compound & symmetry & functional & remark & net magnetic moment μ [μ_B/atom] \\
\hline
CsCu3Se2 & P-3m1 & PBE & - & 0.0 \\
VOF2 & Cc & r2SCAN+rVV10 & - & 0.0 \\
Mn₈Zn₅Al₃ & I4/mmm, tetragonal & r²SCAN & - & 1.8 \\
NaZnGa & Imma, orthorhombic & r²SCAN & - & 0.0 \\
ZnInSnN₃ & Cm, monoclinic & r2SCANh & - & 0.0 \\
YbZn₂Al₂ & I4/mmm, tetragonal & r²SCAN & - & 0.0 \\
SCl2·H2O & P21 & r2SCAN+D4 & - & 0.0 \\
Cu2NiO4 & C2/c & r2SCAN+U & - & 0.0 \\
Cr₂F₅ (chromium(II,III) fluoride) & C2/c, monoclinic & r2SCAN+U & - & 0.0 \\
Fe₃Cr₃O₈ & R-3m, rhombohedral & r2SCAN+U & - & 0.3 \\
CuRhF₆ & P312, trigonal & r²SCAN & - & 0.0 \\
NH₄GeBr₃ & R3m, rhombohedral & r2SCAN+D4 & - & 0.0 \\
Cl₂O₄ (dichlorine tetroxide) & Pnma, orthorhombic & r2SCAN+D4 & - & 0.0 \\
MgZnSi₂P₄ & P222₁, orthorhombic & r²SCAN & - & 0.0 \\
LiCu₃HfSe₄ & P-43m, cubic & HSE06 & - & 0.0 \\
GdZnGa & P63mc & r²SCAN & - & 0.0 \\
MnFe₃Si₂ & P-3m1, trigonal & r²SCAN & - & 0.5 \\
Li2AgVO4 & I-42m & r2SCAN+rVV10 & - & 0.0 \\
MgZr & P6₃/mmc, hexagonal & r2SCAN+rVV10 & - & 0.0 \\
V4O7F6 & R3 & r2SCAN+U & - & 0.0 \\
BeGaBS4 & I-4 & HSEsol & - & 0.0 \\
Cs₂VF₆ & Cmcm, orthorhombic & r²SCAN & - & 0.1 \\
CsRuO₃ & P-6m2, hexagonal & r2SCAN+rVV10 & - & 0.2 \\
K₄Li₂Pr₄Bi₅ & P-3m1, trigonal & r²SCAN & 4f moments left out & 0.0 \\
rock-salt rubidium iodide & Fm-3m, cubic & rev-vdW-DF2 & - & 0.0 \\
Cs₂PdBr₂Cl₃ & Immm, orthorhombic & HSEsol & - & 0.0 \\
Sc₄Ti₄V₃Ir₅ & P-43m, cubic & PBE & - & 0.0 \\
AgYSe₂ & R-3m, rhombohedral & r²SCAN & - & 0.0 \\
Cs3W2Cl9 & R3m & r2SCAN+U+rVV10 & - & 0.0 \\
PuIn3 & Pm-3m & r²SCAN & - & 0.0 \\
CoF₃ (cobalt trifluoride) & C2/c, monoclinic & r2SCAN+U & - & 0.0 \\
TlCl₃ (thallium(III) chloride) & R-3c, rhombohedral & r²SCAN & - & 0.0 \\